Calculated properties

(01-11) Pt2Rh surface in P-3m1 / r2SCAN+D3 / surface energy: 2.3 J m-2
TiO2 in P321, (10-10) surface / r²SCAN / surface energy: 1.1 J m-2; vs experimental value: TiO2 (rutile, P42/mnm): mean surface energy = 2.2 J/m² (calorimetry)
(10-11) Zr3O2 surface in R-3c / r²SCAN / surface energy: 1.8 J m-2
(110) Nb3P surface in I-4 / r²SCAN / surface energy: 2.1 J m-2
(010) Cd4Sb3As surface in P2_1 / r2SCAN+rVV10 / surface energy: 0.6 J m-2
CoZn in C2221, (130) surface / r²SCAN / surface energy: 1.8 J m-2
(100) VSbO4 surface in I4_1/amd / r2SCAN+rVV10 (remark: perhaps lowered by a distortion) / surface energy: 0.2 J m-2
(111) Al2ZnCu12GeS16 surface in I-42m / r²SCAN / surface energy: 0.6 J m-2
TaNb6Al in R-3m, (41-50) surface / r²SCAN / surface energy: 2.5 J m-2
(11-20) V3Bi2Cs3O12 surface in P6_3 / r²SCAN / surface energy: 0.2 J m-2
(10-11) BiHf2S surface in P6_3/mmc / r²SCAN / surface energy: 0.9 J m-2
(10-1) InMg3Sb5Se6S6 surface in Cm / r²SCAN / surface energy: 0.2 J m-2
(21-31) PtGe2S2 surface in R-3 / r2SCAN+rVV10 / surface energy: 1.0 J m-2
Ca2SiO3(CN2) in P-62m, (20-21) surface / r²SCAN (remark: may be polar) / surface energy: 1.0 J m-2
(041) CoLiB4 surface in Pbam / r²SCAN / surface energy: 2.0 J m-2
Ca2Y6SbSe7 in Fm-3m, (100) surface / r²SCAN / surface energy: 0.6 J m-2
(111) Zn5Au5Ca2 surface in Pmmm / r²SCAN / surface energy: 1.0 J m-2
(201) Ge3SiO8 surface in P-42_1m / r²SCAN / surface energy: 1.3 J m-2
(102) ZrGa2ZnN4 surface in I-42m / r²SCAN / surface energy: 1.7 J m-2
(210) GaIn surface in P4/mmm / r2SCAN+rVV10 / surface energy: 0.5 J m-2
LiGa6Si in Imm2, (101) surface / r2SCAN+rVV10 (remark: may be polar) / surface energy: 1.0 J m-2
Cu3Ge in Fm-3m, (211) surface / r²SCAN / surface energy: 1.0 J m-2
Li3NiIr5Zn in P1, (100) surface / r²SCAN / surface energy: 1.9 J m-2
(10-12) GaIn7Se8 surface in P6_3mc / r²SCAN / surface energy: 0.5 J m-2